According to r²SCAN, Fe6AsP2 (P-6) has an electronic density of states near the Fermi level (within about 0.4 eV) of 0.717 states/eV per atom, a spin polarisation in the vicinity of the Fermi level of -51.39 % and a maximum site-projected spin moment of 2.507 μB.
According to r²SCAN, the (001) surface plane of scheelite-type MoPbO4 (6.0 Å thin film) has a nearest-neighbor distance averaged over all atoms of 1.886 Å, a film thickness measured between the outermost atomic centers of 4.697 Å and a shortest interatomic distance of 1.725 Å.
According to optB86b-vdW, Ge has a bulk modulus B_0 of 61 GPa. In the lab, Ge (Fd-3m) shows a bulk modulus of 77 GPa (298 K).
At the PBE level, SiGe3O8 (P3) shows a heat of formation of -1.9 eV atom⁻¹.
According to LDA, a free-standing 2D crystal of ordered MoS1.5Se0.5 (P2/m) (1L nanosheet) has an electron effective mass m* of 0.53 m0.
According to PET-OMat-S (machine-learned potential), B2NP (P3m1) has a heat of formation of -0.3 eV atom⁻¹.
According to WC, InAlSc4N6 (C2) (remark: doubtful: it includes the strain energy of another functional's geometry) has a heat of formation of -1.5 eV atom⁻¹.
At the PBE level, HfO2 (P42/nmc) ((001) biaxial strain, ε_∥ = +0.75%) shows a calculated largest energy gap near the Fermi level of 4.545 eV and a calculated gap between the highest occupied and lowest unoccupied levels of 4.545 eV. Experimentally, unstrained HfO2 (phase not stated) has a band gap of 5.8 eV (approximate).